First-principles data

Formula; Symmetry; Case; observed; Theory; Bulk modulus B_0 [GPa]
Cs2TlBiCl6; P21/c; -; -; r²SCAN+rVV10; 18
rhombohedral CoRbGe2O6; No. 146; -; -; r²SCAN+rVV10; 80
tetragonal Mn2Cr2Ge2C; No. 139; -; -; r²SCAN+rVV10; 101
trigonal VMo4AlC4 (vanadium molybdenum aluminum carbide); No. 156; -; -; r²SCAN; 240
monoclinic PtAu7In2 intermetallic; No. 12; no spin; -; r²SCAN; 136
hexagonal LiPuO3 (lithium plutonium oxide); No. 194; -; -; r²SCAN; 180
orthorhombic CsSnBr3; Pnma; -; -; r²SCAN+rVV10; 22
rhombohedral PbSiF6; No. 166; -; -; r²SCAN; 74
PbMgTi2O6; R-3; -; -; r²SCAN+rVV10; 61
defect chalcopyrite Ga2HgTe4; No. 82; -; -; r²SCAN; 31
LaNd2Ta3O12; P21; -; -; r²SCAN+rVV10; 166
MgZrSi; P4/nmm; -; -; r²SCAN; 101
PtCd; P4/mmm; -; -; r²SCAN; 159
trigonal TlCrSe2O8; No. 147; -; -; r²SCAN+rVV10; 34
CsCl-type CsI; Pm-3m; -; bulk modulus = 12.5 GPa (piston volume); r²SCAN+rVV10; 14
tetragonal NbLaNaKO5; No. 129; -; -; r²SCAN+rVV10; 83